compound	space group	case	method	mean outward shift of the defect site's first shell of neighbours [Å]	largest shift of a host atom [Å]
SnGeTe2	C2	neutral Te-on-Ge antisite (site 1 of 3), 36-atom cell	r2SCAN	0.132	0.321
rhombohedral CsPbF$_3$	-	neutral missing F atom (v$_{F}$), 30 atoms per supercell	r2SCAN	-0.267	0.662
Ag14GaSn	Amm2	neutral Ag vacancy (site 2 of 7), 32-atom cell	r2SCAN	-0.035	0.064
MgCd$_2$S$_3$	Cm	neutral missing Cd atom (v$_{Cd}$) (site 4 of 4), 36 atoms per supercell	r2SCAN	-0.022	0.168